{"compound": "cubic boron nitride", "system": "Cr_{B}, charge -1, spin 2, about Cs symmetry", "method": "r²SCAN on HSE06 geometries", "total spin population on the B atoms [electrons]": 0.40, "total spin population on the Cr atoms [electrons]": 3.15, "total spin population on the N atoms [electrons]": 0.46}